Simulation summary

According to r2SCAN+rVV10, Ca2MnSbO6 [C2/m, No. 12] (+2.4% shear strain between [001] and [010]) (remark: not the ground state) has a hole mass (harmonic mean over directions) of 1.399 m_e, a largest spin moment on one atom of 3.407 μB, an energy relative to the unstrained cell of 1.700 meV/atom and a shear stress of 1.939 GPa.
At the SevenNet-l3i5 (machine-learned potential) level, GaAsO4 [P2_1/c, No. 14] (on the lattice of ScAsO4) shows a shear modulus (Hill average) of 86.65 GPa, a Young's modulus (Hill average) of 209.6 GPa, a Poisson's ratio (Hill average) of 0.210, a longitudinal speed of sound in a polycrystal of 6.625 km/s, a transverse speed of sound in a polycrystal of 4.016 km/s and an elastic Debye temperature of 598.7 K.
According to SevenNet-0 (machine-learned potential), MoCu3S4 [Ima2, No. 46] (remark: doubtful: it relaxed to a cell whose proportions differ from the given one's by over 8%) has a volume of 19.4 Å³/atom.
At the DFT (r2SCAN) level, SrPbF6 [R-3, No. 148] shows a shear modulus (Hill average) of 23.29 GPa, a Young's modulus (Hill average) of 60.71 GPa, an elastic constant C11 of 90.10 GPa, an elastic constant C12 of 35.22 GPa and an elastic constant C13 of 20.67 GPa.
At the SevenNet-0+D3(BJ) (machine-learned potential) level, Ce2HfO6 [P-3m1, No. 164] (-3% uniaxial strain along [0001], other dimensions held) shows an energy relative to the unstrained cell of 9.851 meV/atom and a uniaxial stress, positive in tension of -8.704 GPa.
At the TM level, In3GaSb4 [I212121] (remark: doubtful: it includes the strain energy of another functional's geometry) shows an energy relative to the P-4m2 order of -5.311 meV/atom.
According to hybrid DFT (HSE06), Mo15Sn2Se19 [R-3c, No. 167] (-3% biaxial strain in the (0001) plane) has a volume of 21.5 Å³/atom.
According to DFT-PBEsol, Y2Pd2O5 [P4_2/m, No. 84] (on the lattice of Y2Co2O5) has a bulk modulus of 237 GPa.
According to r2SCAN+D3(BJ), GaOBr [Pmmn, No. 59] has a computed band gap of 3.15 eV.
At the DFT (r2SCAN) level, Mo4Ru3Al [Pmmm] (on the lattice of Ti4Ru3Al) shows a mean distance to the nearest neighbour of 2.611 Å and a mean distance from the Mo site to its first shell of neighbours of 2.832 Å.
At the rSCAN level, AgAlPbS4 [C2, No. 5] (remark: doubtful: it includes the strain energy of another functional's geometry) shows an energy of formation of -0.51 eV/atom.
According to v2-sregTM, Ag2Sc2Te3Se [Pc, No. 7] has a mean electron mass of 1.10 m_e.
According to HSE06+D3, C6H6In2F2Se4 [P-1, No. 2] (at 1 GPa) has a computed smallest direct gap of 3.878 eV.
According to Hartree-Fock, K2CdGeSe3S [Cmc2_1, No. 36] (remark: doubtful: it includes the strain energy of another functional's geometry) has an energy relative to the Cm order of 0.926 meV/atom.
According to DFT-PBEsol, Cu4Zn2SiGeS8 [C2, No. 5] (+1% uniaxial strain along [010]) has a mean electron mass of 0.19 m_e.
At the WC level, TaAs2 [C2/m, No. 12] (+1% biaxial strain in the (001) plane) shows a computed band gap of 0.00 eV.